First-principles data

Within r²SCAN+rVV10, the polar Pca2₁ phase of Hf0.5Zr0.5O2 with 6.25 cat.% Ti (film orientation (001), biaxial strain -2%, one Hf15Zr15Ti2O64 SQS, switching path: uniform, polar ↔ spacer layer swap) (remark: this method missed its lab check; real films switch at far lower fields) is found to have an intrinsic switching field from the maximum slope of the energy path, forward of 16.0 MV/cm and a theoretical intrinsic coercivity from the steepest slope of the polarization-reversal path, backward of 16.1 MV/cm.